Simulation summary

ordered Al2.5In0.5GaNAs3 [Pm] by PBEsol → mean distance d_avg of the 4 nearest atoms from the N site 2.047 Å
GaAl5N6 [Pm] by PBEsol → mean distance d_avg of the 4 nearest atoms from the N site 1.904 Å
InAl3NAs3 [Cm] by PBEsol → mean distance d_avg of the 4 nearest atoms from the N site 2.014 Å